First-principles data

Compound  Symmetry  Case  measured  Theory  Result
lithium orthothiostannate (Li₄SnS₄)  No. 82  compare: structure  -  RPBE against the same structure  ΔE (RPBE) relative to the lower-lying structure in the trial report 20 meV/atom
Tl2Cu2SnSe4  Ccce  no spin  -  r²SCAN+rVV10  cell volume per atom 24.8 Å3/atom
BaBe2N2  I4/mcm  -  -  DFT-r2SCAN  incompressibility 105 GPa; modulus of elasticity in shear 64 GPa; Young's modulus E 159 GPa
Mn4GeSb3  P63/mmc  -  -  DFT-r2SCAN  net spin moment 1.79 Bohr magnetons per atom
Ca2 Cd1 Pt2  No. 71  -  -  DFT-r2SCAN  cell volume per atom 22.2 Å3/atom
Al4 Ce1 Ir1  No. 63  -  -  DFT-r2SCAN  maximum local magnetic moment 0.80 μ_B; magnetization 0.09 T; abs(P(E_F)) 31 %; energy gain of the FM state over the most stable alternative spin configuration 1 meV per magnetic atom
VMoBC  Cmcm  -  -  DFT-PBE  cell volume per atom 9.9 Å3/atom
F6 Li1 Nb1 V1  No. 102  -  -  DFT-r2SCAN  net spin moment 0.00 Bohr magnetons per atom
Al1 Bi2 Cr1 O6  No. 7  -  -  r²SCAN+U  cell volume per atom 11.6 Å3/atom
ScRh3B  P63/mmc  no spin  -  DFT-r2SCAN  computed band gap 0.00 eV
Au1 Cs1 La1 Sb1  No. 160  -  -  r²SCAN+rVV10  net spin moment 0.00 Bohr magnetons per atom
Li2Y3CuSn3  Amm2  -  -  DFT-r2SCAN  cell volume per atom 22.9 Å3/atom
Co1 Ru1 Si2 Y1  No. 119  -  -  DFT-r2SCAN  cell volume per atom 15.5 Å3/atom
B2 Ca1 Co2  No. 66  -  -  DFT-r2SCAN  cell volume per atom 12.1 Å3/atom
Co1 Li2 O1 Se1  No. 26  -  -  DFT-r2SCAN  cell volume per atom 12.3 Å3/atom
inverse spinel NFO  No. 74  -  NiFe2O4 (inverse spinel, Fd-3m): density = 5.33 g/cm³ (powder)  DFT-HSE06  computed minimum direct band gap 3.12 eV; density ρ 5.38 g cm⁻³; ΔE vs. competing phases -42 meV/atom